Computed values

[rVV10] HfTiSe2Te2 in P2/m: V/N = 27.1 Å³/atom
[r2SCAN meta-GGA] BaPdInGa in No. 160: (ρλ)_ab = 13.90 10⁻¹⁶ Ω m², out-of-plane (c-axis) ρλ product = 19.78 10⁻¹⁶ Ω m²
[DFT (PBEsol)] PbMg4Se5 in No. 44: Debye temperature (elastic) = 137.8 K
[PET-OMat-S (machine-learned potential)] SnNbGe2 in No. 26: lowest zone-centre optic mode frequency (negative when imaginary) = 55.30 cm⁻¹
[PBEsol+D3(BJ)] Zn4Se3Te in No. 156 (remark: doubtful: it includes the strain energy of another functional's geometry): heat of formation = -0.50 eV/atom
[r2SCAN meta-GGA] Mg2Hg2ZnS5 in No. 160, -2.25% biaxial strain parallel to (11-20): V/N = 22.8 Å³/atom
[r2SCAN meta-GGA] Zr3Cd3Cu2 in No. 189, fixed Zr3Au3Cu2 cell: D(E) averaged from about 0.2 eV below to about 0.2 eV above E_F = 1.033 states/eV per atom
[r2SCAN meta-GGA] Al2S2Te in No. 109: static dielectric constant κ = 7.3